CaC12 (#191) / r2SCAN+rVV10 / nearest neighbours (C–C) 1.43 Å / nearest neighbours (Ca–C) 2.68 Å
La4Rh7Sb6 (#229) / r2SCAN / shear modulus 47.4 GPa / Young's modulus 125 GPa / Poisson ratio 0.32 / density 9.16 g/cm³ / hydrostatic bulk modulus 113 GPa / universal anisotropy index 0.35